Computed values

DFT-r2SCAN gives monoclinic Nb2Se3 (010) (space group P21/m) (5.2 Å thick film) (remark: doubtful: it includes the strain energy of another functional's geometry) a surface energy σ of 0.71 J/m².
DFT-PBEsol gives the (11-20) surface of Ga2Al3As5 (space group R3m) (8.1 Å film) an E_vac − E_CBM of 4.18 eV.
PET-OMAD-S+D3(BJ) (machine-learned potential) gives an isolated sheet of orthorhombic Zr3TiSe8 (space group Pmm2) (layer number N = 1) an energy of cleavage of 0.75 J/m².
DFT-PBE gives a neutral H interstitial in Tc2Al (space group I4/mmm) (27-atom cell) a D(E) averaged from about 0.4 eV below to about 0.4 eV above EF of 0.459 states/eV per atom.